crystal & symmetry & system & method & remark & work function Φ [eV] \\
\hline
Mg$_{2}$Ag & - & slab model of the (001) surface, about 10 Å thick, with Zn for the outermost Mg & PBEsol & - & 3.87 \\
PdNiGeSi & Pmm2 & (110) facet, 7.0 Å film & r2SCAN & - & 4.81 \\
SnSe2 & - & neutral Se vacancy in a sheet, 36-atom cell & PBEsol & - & 4.82 \\
cadmium selenide (CdSe) & Fm$\bar{3}$m & (001) facet, 11.5 Å film & PBEsol & - & 5.22 \\
Si3C & - & (11-20) film, about 8 Å thick, with Ge for the outermost Si & PBE & - & 4.35 \\
TiAl & C2/m & (001) surface, 8.6 Å film & LDA & - & 3.90 \\
ruthenium monophosphide (RuP) & - & slab model of the (100) surface, about 8 Å thick & PBEsol & - & 5.00 \\
TiMoGe$_{2}$ & P$\bar{6}$m2 & (010) facet, 6.1 Å film & PBE & - & 3.82 \\
C54 titanium digermanide & Fddd & (010) facet, 6.4 Å film & optB88-vdW & - & 4.78 \\
CaFe$_{2}$P$_{2}$ & - & slab model of the (101) surface, about 7 Å thick & PBE & doubtful & 4.64 \\
titanium nitride (TiN) & - & slab model of the (110) surface, about 9 Å thick, with Cr for the outermost Ti & PBE & - & 4.27 \\
SrLa & - & slab model of the (11$\bar{2}$0) surface, about 12 Å thick, with Na for the outermost Sr & PBE+D4 & - & 2.86 \\